Computed values

r2SCAN+rVV10 gives the reaction O-H* + HfCpCl3 → O-HfCl3* + CpH (HfCpCl3 = trichloro(cyclopentadienyl)hafnium) on amorphous SiO$_{2}$ film surface with an areal OH density of 4.1/nm² (1.45 nm² cell) (remark: includes a surface proton's move; one patch of a glass that a learned potential made; the reference surface relaxed to a lower form; the slab has a lower form) a length of the new Hf-O bond in the product of 2.21 angstrom.

r2SCAN+rVV10 gives the reaction O-H* + Hf(NMe2)4 → O-Hf(NMe2)3* + HNMe2 (Hf(NMe2)4 = tetrakis(dimethylamido)hafnium) on hydroxylated monoclinic HfO2(-111), with 2.3 terminal OH and 2.3 bridging OH per nm² (1.31 nm² cell) a length of the new Hf-O bond in the product of 2.14 angstrom.